Simulation summary

ZnGa2GeN4 in Pc, #7 / DFT-r2SCAN / max. principal κ_L (300 K, BTE, r2SCAN): 97.49 W/(m·K)
zinc blende cadmium selenide, temperature: 300 / r2SCAN+rVV10 / max. principal κ_L (300 K, BTE, r2SCAN): 7.12 W/(m·K) / isotope-pure κ_ph at room temperature, averaged over directions (BTE, r2SCAN): 7.37 W/(m·K) / relative weight of four-phonon processes in the scattering of heat-conducting phonons at room temperature from r2SCAN with van der Waals interactions: 41 % / cutoff MFP giving half of the total lattice thermal conductivity at room temperature by the BTE with the r2SCAN meta-GGA: 151.1 nm / lattice thermal conductivity along the a axis at room temperature from the Boltzmann transport equation with r2SCAN: 7.12 W/(m·K) / BTE-calculated b-direction phonon thermal conductivity κ_ph at room temperature in r2SCAN: 7.12 W/(m·K); vs experimental value: CdSe (hexagonal, point group 6mm, P63mc): thermal conductivity = 6.2 W/(m K) (single crystal, in the basal plane, 293 K)
Be8GeSi2As2Se7 in P-4m2, #115, temperature: 300 / DFT-r2SCAN / max. principal κ_L (300 K, BTE, r2SCAN): 74.34 W/(m·K) / isotope-pure κ_ph at room temperature, averaged over directions (BTE, r2SCAN): 98.83 W/(m·K) / four-phonon contribution to the total scattering rate of heat-carrying phonons at room temperature (BTE, r2SCAN): 6.7 % / cutoff MFP giving half of the total lattice thermal conductivity at room temperature by the BTE with the r2SCAN meta-GGA: 126.8 nm / lattice thermal conductivity along the a axis at room temperature from the Boltzmann transport equation with r2SCAN: 74.34 W/(m·K) / BTE-calculated b-direction phonon thermal conductivity κ_ph at room temperature in r2SCAN: 74.34 W/(m·K)
Zr3NiAl2N in Fd-3m, temperature: 300 / DFT-r2SCAN (remark: without scattering by electrons; metallic, and in good metals electrons carry most of the heat; the lattice part leaves out scattering by electrons, so may be too high) / max. principal κ_L (300 K, BTE, r2SCAN): 11.42 W/(m·K) / isotope-pure κ_ph at room temperature, averaged over directions (BTE, r2SCAN): 12.03 W/(m·K) / lattice thermal conductivity along the a axis at room temperature from the Boltzmann transport equation with r2SCAN: 11.42 W/(m·K) / BTE-calculated b-direction phonon thermal conductivity κ_ph at room temperature in r2SCAN: 11.42 W/(m·K) / phonon thermal conductivity along the c axis at room temperature from r2SCAN Boltzmann transport calculations: 11.42 W/(m·K)
Cs2Cd3Te4 in Pnma, temperature: 300 / r2SCAN+rVV10 / max. principal κ_L (300 K, BTE, r2SCAN): 0.42 W/(m·K) / isotope-pure κ_ph at room temperature, averaged over directions (BTE, r2SCAN): 0.35 W/(m·K) / four-phonon contribution to the total scattering rate of heat-carrying phonons at room temperature (BTE, r2SCAN): 16.6 % / cutoff MFP giving half of the total lattice thermal conductivity at room temperature by the BTE with the r2SCAN meta-GGA: 13.3 nm / lattice thermal conductivity along the a axis at room temperature from the Boltzmann transport equation with r2SCAN: 0.26 W/(m·K) / BTE-calculated b-direction phonon thermal conductivity κ_ph at room temperature in r2SCAN: 0.42 W/(m·K)
Li2Ca8O9 in R-3m, #166, temperature: 300, grain: 20 / DFT-r2SCAN / max. principal κ_L (300 K, BTE, r2SCAN): 14.07 W/(m·K) / isotope-pure κ_ph at room temperature, averaged over directions (BTE, r2SCAN): 13.25 W/(m·K) / four-phonon contribution to the total scattering rate of heat-carrying phonons at room temperature (BTE, r2SCAN): 10.0 % / cutoff MFP giving half of the total lattice thermal conductivity at room temperature by the BTE with the r2SCAN meta-GGA: 19.6 nm / lattice thermal conductivity along the a axis at room temperature from the Boltzmann transport equation with r2SCAN: 14.07 W/(m·K) / BTE-calculated b-direction phonon thermal conductivity κ_ph at room temperature in r2SCAN: 14.07 W/(m·K)
Rb2TlGaSn4 in Cc, temperature: 300 / DFT-r2SCAN / max. principal κ_L (300 K, BTE, r2SCAN): 0.58 W/(m·K) / isotope-pure κ_ph at room temperature, averaged over directions (BTE, r2SCAN): 0.54 W/(m·K) / four-phonon contribution to the total scattering rate of heat-carrying phonons at room temperature (BTE, r2SCAN): 13.7 % / cutoff MFP giving half of the total lattice thermal conductivity at room temperature by the BTE with the r2SCAN meta-GGA: 25.2 nm / lattice thermal conductivity along the a axis at room temperature from the Boltzmann transport equation with r2SCAN: 0.58 W/(m·K) / BTE-calculated b-direction phonon thermal conductivity κ_ph at room temperature in r2SCAN: 0.53 W/(m·K)
ZnSnN2 in Pmc21, temperature: 300 / r2SCAN+rVV10 / max. principal κ_L (300 K, BTE, r2SCAN): 65.12 W/(m·K) / isotope-pure κ_ph at room temperature, averaged over directions (BTE, r2SCAN): 66.87 W/(m·K) / four-phonon contribution to the total scattering rate of heat-carrying phonons at room temperature (BTE, r2SCAN): 5.8 % / cutoff MFP giving half of the total lattice thermal conductivity at room temperature by the BTE with the r2SCAN meta-GGA: 219.2 nm / lattice thermal conductivity along the a axis at room temperature from the Boltzmann transport equation with r2SCAN: 65.12 W/(m·K) / BTE-calculated b-direction phonon thermal conductivity κ_ph at room temperature in r2SCAN: 49.11 W/(m·K)
VReS4 in Pmma, #51, temperature: 300 / r2SCAN+rVV10 / max. principal κ_L (300 K, BTE, r2SCAN): 81.26 W/(m·K) / isotope-pure κ_ph at room temperature, averaged over directions (BTE, r2SCAN): 47.49 W/(m·K) / four-phonon contribution to the total scattering rate of heat-carrying phonons at room temperature (BTE, r2SCAN): 2.0 % / cutoff MFP giving half of the total lattice thermal conductivity at room temperature by the BTE with the r2SCAN meta-GGA: 166.6 nm / lattice thermal conductivity along the a axis at room temperature from the Boltzmann transport equation with r2SCAN: 3.13 W/(m·K) / BTE-calculated b-direction phonon thermal conductivity κ_ph at room temperature in r2SCAN: 81.26 W/(m·K)
Au2SiO3 in Cmcm, #63, temperature: 300 / DFT-r2SCAN / max. principal κ_L (300 K, BTE, r2SCAN): 10.20 W/(m·K) / isotope-pure κ_ph at room temperature, averaged over directions (BTE, r2SCAN): 5.17 W/(m·K) / four-phonon contribution to the total scattering rate of heat-carrying phonons at room temperature (BTE, r2SCAN): 16.1 % / cutoff MFP giving half of the total lattice thermal conductivity at room temperature by the BTE with the r2SCAN meta-GGA: 9.9 nm / lattice thermal conductivity along the a axis at room temperature from the Boltzmann transport equation with r2SCAN: 1.89 W/(m·K) / BTE-calculated b-direction phonon thermal conductivity κ_ph at room temperature in r2SCAN: 3.35 W/(m·K)
Ca2TaNbO4F2 in Ima2, #46 / DFT-r2SCAN / max. principal κ_L (300 K, BTE, r2SCAN): 18.37 W/(m·K)
Be2TeSe in I-42d, temperature: 300 / DFT-r2SCAN / max. principal κ_L (300 K, BTE, r2SCAN): 43.59 W/(m·K) / isotope-pure κ_ph at room temperature, averaged over directions (BTE, r2SCAN): 65.67 W/(m·K) / four-phonon contribution to the total scattering rate of heat-carrying phonons at room temperature (BTE, r2SCAN): 6.0 % / cutoff MFP giving half of the total lattice thermal conductivity at room temperature by the BTE with the r2SCAN meta-GGA: 170.0 nm / lattice thermal conductivity along the a axis at room temperature from the Boltzmann transport equation with r2SCAN: 41.80 W/(m·K) / BTE-calculated b-direction phonon thermal conductivity κ_ph at room temperature in r2SCAN: 41.80 W/(m·K)
Hf2Se3S3 in Pm, #6 / r2SCAN+rVV10 / max. principal κ_L (300 K, BTE, r2SCAN): 16.47 W/(m·K)
PtSnS in Pca21, temperature: 300 / DFT-r2SCAN / max. principal κ_L (300 K, BTE, r2SCAN): 15.07 W/(m·K) / isotope-pure κ_ph at room temperature, averaged over directions (BTE, r2SCAN): 13.86 W/(m·K) / four-phonon contribution to the total scattering rate of heat-carrying phonons at room temperature (BTE, r2SCAN): 4.9 % / cutoff MFP giving half of the total lattice thermal conductivity at room temperature by the BTE with the r2SCAN meta-GGA: 119.2 nm / lattice thermal conductivity along the a axis at room temperature from the Boltzmann transport equation with r2SCAN: 13.44 W/(m·K) / BTE-calculated b-direction phonon thermal conductivity κ_ph at room temperature in r2SCAN: 11.50 W/(m·K)
4H-gallium nitride in P63mc, #186, temperature: 300 / DFT-r2SCAN / max. principal κ_L (300 K, BTE, r2SCAN): 183.93 W/(m·K) / isotope-pure κ_ph at room temperature, averaged over directions (BTE, r2SCAN): 243.70 W/(m·K) / four-phonon contribution to the total scattering rate of heat-carrying phonons at room temperature (BTE, r2SCAN): 5.4 % / cutoff MFP giving half of the total lattice thermal conductivity at room temperature by the BTE with the r2SCAN meta-GGA: 288.0 nm / lattice thermal conductivity along the a axis at room temperature from the Boltzmann transport equation with r2SCAN: 183.93 W/(m·K) / BTE-calculated b-direction phonon thermal conductivity κ_ph at room temperature in r2SCAN: 183.93 W/(m·K); vs experimental value: GaN (wurtzite, P63mc): thermal conductivity = 215 W/(m K) (in the basal plane, low defect density, natural isotopes)
HfWRe2N6 in Amm2, #38, temperature: 300 / DFT-r2SCAN (remark: without scattering by electrons) / max. principal κ_L (300 K, BTE, r2SCAN): 60.31 W/(m·K) / isotope-pure κ_ph at room temperature, averaged over directions (BTE, r2SCAN): 50.27 W/(m·K) / lattice thermal conductivity along the a axis at room temperature from the Boltzmann transport equation with r2SCAN: 23.34 W/(m·K) / BTE-calculated b-direction phonon thermal conductivity κ_ph at room temperature in r2SCAN: 60.31 W/(m·K) / phonon thermal conductivity along the c axis at room temperature from r2SCAN Boltzmann transport calculations: 59.48 W/(m·K)